| Compound | Space group | Case | Method | Remark | Computed smallest direct gap [eV] | observed |
|---|---|---|---|---|---|---|
| rhombohedral NbTaLiNaO6 | R3 | biaxially strained by +2% in the (10-10) plane | PBE0@PBE | - | 5.700 | - |
| hexagonal AlGaIn2S6 | P-6m2 | at 2 GPa | DFT (PBE) | - | 0.554 | - |
| zincospiroffite (Zn2Te3O8) | - | biaxially strained by +2% in the (001) plane | DFT (PBEsol) | - | 3.366 | - |
| PbCdSSe | R3m | - | DFT (PBEsol) | - | 0.838 | - |
| cubic ZrSrO3 | Pm-3m | - | DFT (PBEsol) | - | 3.577 | - |
| SnSb2Te4 | - | ultrathin sheet | PBE+SOC | doubtful: the k-points may have missed a band edge, or a crossing of bands | 0.593 | - |
| trigonal Mg2SiO4 | P-3m1 | biaxially strained by -3% in the (10-10) plane | HSE06+D3(BJ) | - | 6.855 | unstrained Mg2SiO4 (forsterite, Pnma): band gap 8.4 eV (single crystal) |
| tetragonal HfGe3O8 | P-42m | with the lattice vectors of HfSn3O8 | PBE0 | - | 2.087 | - |
| monoclinic MoWO6 | P21 | under uniaxial strain of -0.75% in the [010] direction | HSE06@PBE | - | 3.141 | - |
| tetragonal Li3PS4 | I-42m | +2% uniaxial deformation along [110], cell otherwise fixed | HSE06@PBE | - | 4.006 | - |
| antifluorite Li2Se | - | - | DFT (PBEsol) | - | 3.353 | - |
| orthorhombic TiSiO4 | Cmmm | under uniaxial strain of -1% in the [001] direction | TASK | - | 1.911 | - |
| InGaO3 | Cm | +2% uniaxial strain along [010] | DFT (PBE) | - | 1.286 | unstrained InGaO3 (β-Ga2O3 type, C2/m): band gap 3.3 eV (approximate) |
| SnSi7 | R3m | - | GFN1-xTB (tight binding) | doubtful: the gap is so narrow that the bands may be crossed or inverted | 0.725 | - |
| monoclinic Ga8PAs7 | Pm | - | HSE06 hybrid DFT | - | 1.191 | - |
| trigonal Sn3S2Se4 | P-3m1 | - | GW (G₀W₀@PBE) | - | 1.536 | - |
| NaSi | C2/c | +1.6% biaxial strain in the (001) plane | HSE06@PBE | - | 1.781 | - |
| rhombohedral GeBi2S2Te2 | R3m | at 1.5 GPa | rVV10 | - | 0.217 | - |
| YGaAlN3 | Imm2 | on the lattice of ScGaAlN3 | r2SCAN meta-GGA | - | 2.308 | - |
| příbramite (CuSbSe2) | Pnma | -1% biaxial strain in the (010) plane | HSE06+D3(BJ) | - | 1.294 | - |
| trigonal MoSSe | P3m1 | - | DFT-LDA | - | 0.876 | - |
| PbZrO2Br2 | P4mm | - | vdW-DF-cx | - | 2.029 | - |
| Cs6OCl4 | R-3c | - | SCAN | - | 2.279 | - |
| trigonal Mo3WSe6Te2 | P3m1 | - | optB88-vdW | - | 0.966 | - |
| trigonal Hg2SSe | P3m1 | biaxially strained by -2.25% in the (0001) plane, cell otherwise fixed | PBE0 | - | 0.687 | - |
| Mg3Cd4HgSe8 | Pm | - | DFT-LDA | - | 0.740 | - |
| rock-salt PbTe | Fm-3m | biaxially strained by -1.5% in the (110) plane, cell otherwise fixed | rev-vdW-DF2 | - | 0.683 | unstrained PbTe (rocksalt, Fm-3m): smallest direct gap 0.32 eV (300 K) |
| trigonal Sn3HfS2Se6 | P3m1 | biaxially strained by +1.6% in the (0001) plane, cell otherwise fixed | HSE06@PBE | - | 1.589 | - |
| rhombohedral AlIn2Sc2N5 | R3m | - | DFT (PBE) | - | 1.574 | - |
| TiHf3Se8 | - | ultrathin sheet, +0.5% in-plane uniaxial strain perpendicular to the shortest lattice vector | DFT (PBE) | - | 0.243 | - |
| tetragonal NaKSe | P4/nmm | with the lattice vectors of NaAgSe | PBEsol0 | - | 4.909 | - |
| hexagonal SiGe | P-6m2 | biaxially strained by -0.5% in the (10-10) plane | r2SCAN meta-GGA | - | 0.774 | - |